Within band alignment in G0W0 (on r2SCAN's bands), ordered Hg<sub>0.5</sub>Cd<sub>0.5</sub>As<sub>2</sub>O<sub>6</sub>(011) surface [C2/m] (remark: about 0.3 eV less on a face of like energy) is found to have an E<sub>vac</sub> − E<sub>VBM</sub> at the G0W0 level of 9.22 eV and a depth of the G0W0 conduction band minimum below the vacuum level at the most stable surface of 5.59 eV.
Within band alignment in G0W0 (on r2SCAN's bands), the (001) surface of BeCdZn2P8 [C2] is found to have an E<sub>vac</sub> − E<sub>VBM</sub> at the G0W0 level of 5.18 eV and a depth of the G0W0 conduction band minimum below the vacuum level at the most stable surface of 3.21 eV.
The (100) surface of CdGeN2 [Pna21] (against: water) was studied in band alignment in G0W0 (on r2SCAN's bands), where its E<sub>vac</sub> − E<sub>VBM</sub> at the G0W0 level equals 6.83 eV, its conduction-band margin for H₂ generation at pH 7 from one-shot GW equals -0.46 eV and its G₀W₀ minimum band-edge margin for overall water splitting at neutral pH on the lowest-energy surface equals -0.46 eV.
Within G0W0 from r2SCAN, with the vacuum from r2SCAN, RbSc<sub>3</sub>Ta<sub>2</sub>W<sub>2</sub>O<sub>16</sub>(100) surface [P2/c] is found to have an E<sub>vac</sub> − E<sub>VBM</sub> at the G0W0 level of 4.35 eV and an electron affinity χ at the G_0W_0 level of -1.09 eV.